Calculated properties

r²SCAN-D4//ωB97X-D3(BJ) run on gas-phase ion-pair formation e⁻ + MoMe(CO) → Mo(CO)⁺ + CH3⁻ + e⁻ (remark: not checked against measurements) finished: thermochemical threshold energy at 0 K = 9.18 eV
ωB97M-V//ωB97X-D3(BJ) run on the gas-phase dissociative ionization e⁻ + Htriaz → (CH3)2CHNNNH⁺ + iPr + 2 e⁻, parent molecule: 1,3-diisopropyltriazene finished: thermochemical threshold energy at 0 K = 10.44 eV
ωB97M-V//ωB97X-D3(BJ) run on the gas-phase dissociative electron attachment e⁻ + Fe(CO)(NO) → Fe(CO) + NO⁻ (remark: not checked against measurements; the double hybrid and the other functionals disagree; spin-contaminated; a ground state's spin is unsure) finished: thermochemical threshold energy at 0 K = 2.18 eV
ωB97M-V//ωB97X-D3(BJ) run on gas-phase dissociative ionization e⁻ + InH2(NEtMe) → InH(NEtMe)⁺ + H + 2 e⁻ (remark: not checked against measurements) finished: thermochemical threshold energy at 0 K = 9.29 eV
ωB97M-V//ωB97X-D3(BJ) run on dissociative electron capture by ReO2(OH) in the gas phase giving ReO2 + OH⁻ (remark: not checked against measurements) finished: thermochemical threshold energy at 0 K = 3.54 eV
ωB97M-V//ωB97X-D3(BJ) run on gas-phase electron-impact dissociative ionization Si(SiH3)F3 + e⁻ → SiH3⁺ + SiF3 + 2e⁻ (remark: not checked against measurements) finished: thermochemical threshold energy at 0 K = 11.57 eV
ωB97M-V//ωB97X-D3(BJ) run on Cl⁻ formation from gaseous CoCl(CO)2 by electron-induced ion-pair dissociation, leaving Co(CO)2⁺ (remark: not checked against measurements) finished: thermochemical threshold energy at 0 K = 7.02 eV
CCSD(T)//ωB97X-D3(BJ) run on dissociative attachment process e + AlCl(AsH3) → Cl⁻ + Al(AsH3) in the gas phase (remark: not checked against measurements) finished: thermochemical threshold energy at 0 K = 1.51 eV
B2GP-PLYP-D3(BJ)//ωB97X-D3(BJ) run on dissociative electron ionisation of an isolated BeBr2 molecule into BeBr⁺, atomic bromine and 2 outgoing electrons (remark: not checked against measurements) finished: thermochemical threshold energy at 0 K = 13.26 eV
PBE0-D3(BJ)//ωB97X-D3(BJ) run on formation of the BCl2⁺/CF3⁻ ion pair in electron collisions with free B(CF3)Cl2 molecules (remark: not checked against measurements) finished: thermochemical threshold energy at 0 K = 10.03 eV
r²SCAN-D4//ωB97X-D3(BJ) run on the gas-phase dissociative electron attachment e⁻ + Re(OH)2 → Re(OH)⁻ + OH (remark: not checked against measurements; includes a large, rough spin-orbit shift; a ground state's spin is unsure) finished: thermochemical threshold energy at 0 K = 3.90 eV
B2GP-PLYP-D3(BJ)//ωB97X-D3(BJ) run on gas-phase dissociative ionization e⁻ + Ta(NtBu)(OH)3 → Ta(OH)3 + NtBu⁺ (rearranged) + 2 e⁻ (remark: not checked against measurements) finished: thermochemical threshold energy at 0 K = 12.13 eV
PBE0-D3(BJ)//ωB97X-D3(BJ) run on gas-phase dissociative electron attachment e⁻ + Ti(vinyl)Cl3 → Ti(vinyl)Cl2 + Cl⁻ (remark: not checked against measurements) finished: thermochemical threshold energy at 0 K = 0.44 eV
B2GP-PLYP-D3(BJ)//ωB97X-D3(BJ) run on the gas-phase dissociative ionization e⁻ + WO2S → WO2 + S⁺ + 2 e⁻ (remark: not checked against measurements) finished: thermochemical threshold energy at 0 K = 14.91 eV
PBE0-D3(BJ)//ωB97X-D3(BJ) run on the gas-phase ion-pair formation e⁻ + iPrCp → C8H10⁺ (SMILES CC(C)C1=CC=C[C]1) (rearranged) + H⁻ + e⁻, parent molecule: isopropylcyclopentadienyl radical (remark: not checked against measurements) finished: thermochemical threshold energy at 0 K = 11.27 eV
PBE0-D3(BJ)//ωB97X-D3(BJ) run on gas-phase dissociative ionization e⁻ + Rh(EtCp)(C2H4)2 → Rh(C2H4)2 + EtCp⁺ + 2 e⁻ (remark: not checked against measurements; a ground state's spin is unsure) finished: thermochemical threshold energy at 0 K = 11.17 eV
r²SCAN-D4//ωB97X-D3(BJ) run on gas-phase dissociative electron attachment e⁻ + Ti(NMe2)2(OH) → Ti(NMe2)(OH)⁻ + NMe2 (remark: not checked against measurements) finished: thermochemical threshold energy at 0 K = 3.22 eV
r²SCAN-D4//ωB97X-D3(BJ) run on the gas-phase ion-pair formation e⁻ + SiMe3(SH) → SiMe2(SH)⁺ + CH3⁻ + e⁻ (remark: not checked against measurements) finished: thermochemical threshold energy at 0 K = 10.04 eV
B2GP-PLYP-D3(BJ)//ωB97X-D3(BJ) run on gas-phase dissociative ionization e⁻ + SnCl3(NMe2) → SnCl3 + NMe2⁺ + 2 e⁻ (remark: not checked against measurements; a ground state's spin is unsure; the ion is taken intact, though it has a lower isomer) finished: thermochemical threshold energy at 0 K = 11.34 eV
r²SCAN-D4//ωB97X-D3(BJ) run on gas-phase dissociative electron attachment e⁻ + ZnMe(StBu) → Zn(StBu) + CH3⁻ (remark: not checked against measurements) finished: thermochemical threshold energy at 0 K = 3.03 eV
r²SCAN-D4//ωB97X-D3(BJ) run on the gas-phase dissociative ionization e⁻ + SiCl3(StBu) → SiCl3⁺ + StBu + 2 e⁻ (remark: not checked against measurements) finished: thermochemical threshold energy at 0 K = 11.50 eV
CCSD(T)//ωB97X-D3(BJ) run on I atom elimination from TaOI upon gas-phase electron capture to leave the TaO⁻ anion (remark: not checked against measurements; a ground state's spin is unsure) finished: thermochemical threshold energy at 0 K = 1.86 eV
ωB97M-V//ωB97X-D3(BJ) run on gas-phase dissociative electron attachment e⁻ + ZnHEt → ZnEt + H⁻ (remark: not checked against measurements) finished: thermochemical threshold energy at 0 K = 2.58 eV
CCSD(T)//ωB97X-D3(BJ) run on the gas-phase dissociative ionization e⁻ + SeO2Cl2 → SeO2Cl⁺ (rearranged) + Cl + 2 e⁻ (remark: not checked against measurements) finished: thermochemical threshold energy at 0 K = 11.67 eV